At the r2SCAN level, TiTa2NbCo8 (space group Pmm2) shows a unit-cell edge length a of 4.764 Å, a lattice parameter b of 4.770 Å and a c-axis length of 6.736 Å.
According to PBEsol, a neutral Pd vacancy in La2Pd6Zn (space group P-3m1) (27-atom cell) has a N(E) within ~0.4 eV of E_F of 0.276 states/eV per atom.
At the TASK level, the CdPo (110) surface (space group #216) (14.2-Å-thick slab) shows an ionization potential (IP) of 5.10 eV.
At the r2SCAN level, Sc5Co4Ga (space group P4/mmm) (remark: doubtful) shows a spin polarisation of the electronic states near the Fermi level of 19.07 %.